DFT results

We ran r2SCAN on r2SCAN+rVV10 geometries on the reaction Si-Si + HCl → Si-Cl + H-Si of one molecule with one Si-Si bond in a-SiO_x with x = 1.5 (simulation cell: Si$_{44}$O$_{66}$) (one site selected for a low-lying transition state, d(Si–Si) = 2.38 Å, attacked Si with 3 O and 1 Si neighbors, leaving Si with 2 O and 2 Si, ∠ at the latter = 108°, 108° and 115° from this bond) (remark: the same calculation in r2SCAN+rVV10 missed its lab check on reaction energies; the glass is a bond-switching model) and found that its reaction energy (from the free gas and the empty glass, negative if favourable) is -0.65 eV.
We ran r2SCAN+rVV10 on rev-vdW-DF2 geometries on an ordered monolayer of the aminosilane C16H21NSi (O-H* + R-SiMe2(NMe2) → O-SiMe2R* + HNMe2, R = biphenyl-4-yl) on 4H-SiC(0001), with one OH on each top Si atom (packing density 3.05 molecules/nm², 2 per supercell) (remark: this kind of calculation missed its lab check; on the hexagonally stacked one of this polytype's two terraces; such changes were mostly too negative; the uncoated slab has two close forms, which differ in work function) and found that its change in work function on coating (the step in the vacuum level, with no band bending) is -0.27 eV.
We ran TASK on N_O point defect close to the interface of amorphous Al$_2$O$_3$ on amorphous InGaZnO$_4$ (6.6 angstroms inside the InGaZnO$_4$ (amorphous) from interface 2) (remark: one site in one model; includes a wider rearrangement of the stack; an unsure charge correction; the same calculation in HSE06 missed its lab check) and found that its transition level above valence band of amorphous InGaZnO4 (+5/-1) is 1.06 eV.
When the reaction Al* + 3 F* + 3 iPrOH(g) → Al vacancy + Al(OiPr)3(g) + 3 HF(g) at a top Al atom (originally bonded to 3 F and 3 O) on α-Al$_2$O$_3$(0001) slab with a fluorinated surface holding 10.2 F per nm² (for a reconstructed variant of the surface, lateral cell area 1.37 nm²) is calculated with rev-vdW-DF2//r2SCAN+rVV10 (remark: r2SCAN+rVV10 missed its lab check on which materials etch; the surface has many rebuilt forms, and lower ones may exist), the overall reaction energy per atom removed is 5.50 eV.
We ran r2SCAN on HSE06 geometries on Tc on Si's site in α-quartz SiO2 [P3221] (charge 0, spin 1/2, about C2 symmetry, nucleus: O with 2 Si at 1.62 Å, 3.5 Å from the atom with the most spin, mean of 2 alike) (remark: the ground state is unsure; in a test radical the isotropic part was over 25% off the all-electron value) and found that its isotropic ¹⁷O hyperfine coupling a is -0.33 MHz and its axial ¹⁷O hyperfine coupling b (A∥ = a + 2b) is -0.33 MHz.
When the transition state in the aqueous cleavage of the Hf-N bond of Hf(OH)3-NHHf(OH)3 (a cluster model of the oxidised surface of a nitride of Hf) by acid hydrolysis with H3O⁺ (3 further explicit waters, etchant at 1 mol/L, hydrolysis; at this point: Hf-N breaks) is calculated with ωB97M-V/SMD//B3LYP-D4 (remark: the vibrations don't confirm a saddle), the Hf-N Wiberg bond order (bond to the leaving group) is 0.04, the intrinsic atomic orbital charge on the central Hf is 1.80 e and the intrinsic atomic orbital charge on the leaving N is -0.96 e.
We ran rev-vdW-DF2 on interstitial F in the Ru(10$\bar{1}$0) subsurface (1.4 F nm⁻², minimum-energy subsurface site no deeper than 2.15 Å) (remark: a host atom moved far off its site) and found that its height of F above the clean surface's top atoms is -1.28 Å, its distance from F to the nearest Ru is 2.01 Å and its Bader charge of F is -0.67 e.
We ran rev-vdW-DF2 on r2SCAN+rVV10 geometries on the reaction Zr-O + NH3 → Zr-NH2 + H-O of one molecule with one Zr-O bond in a-ZrSiO$_4$ (one representative bond of length 2.19 Å between the attacked Zr (bound to 7 O) and the departing O (bound to 1 Si and 2 Zr, at 102° and 105° to the bond)) (remark: barely checked against measurements; a learned potential made the glass; other bonds change too; probably about 0.2 eV too low, to judge by coupled cluster on molecules; the search is unsure in glasses with a metal; leaves out any barrier to the bond's final parting; includes a lasting rearrangement of the glass) and found that its transition-state energy (relative to the free gas and the empty glass) is 1.87 eV.